First-principles data

the gas-phase ion-pair formation e⁻ + Ru(O2CH) → Ru⁺ + O2CH⁻ + e⁻ was studied in B2GP-PLYP-D3(BJ)//ωB97X-D3(BJ) (remark: not checked against measurements; an atom's spin-orbit lowering may be too small), where its 0 K thermochemical limit for the reaction equals 7.43 eV.